Calculated properties

We ran r2SCAN+rVV10 on a gain peak (mostly the antisymmetric C-H stretch of CH3 bonded to Si) in the infrared difference spectrum (after less before, reacting groups only, field normal to the surface, 20 cm-1 line width) of the step SiH3CH3(g) → SiH2CH3* + H* (at neighbouring atoms of two dimers in one row (bare Si and bare Ge)) on Si(001)-2×1 surface without adsorbates (2.4 nm² cell) (remark: not checked against measurements; this method's intensities are noisy on Si and Ge, and weak ones by twofold or more; the product may have lower forms) and found that its increase in I$_{IR}$ per cell, reported as one line of the same peak amplitude is 3.0 km/mol.